Experiment gives Bi2O3 (P21/c) a refractive index of 2.45 (at 589 nm). r2SCAN+D3(BJ) predicts that ε-Bi2O3 has a relative permittivity εr (electronic contribution, averaged over directions) of 5.132 and a direction-averaged n(0) of 2.265.
r²SCAN gives Al2AsIn2N3 (space group Cmm2, No. 35) (at 4.5 GPa) a d_max from N to its first coordination shell of 2.192 Å and a relative volume variation of -3.215 %.
HSE06 predicts that Cu2Si (space group P4/nmm, No. 129) has a calculated band gap of 0.0 eV.
PBEsol predicts that CuGaO4Sn2 (space group C2/m, No. 12) has a lowest Γ-point phonon frequency excluding acoustic modes (imaginary reported as negative) of 82.66 cm-1.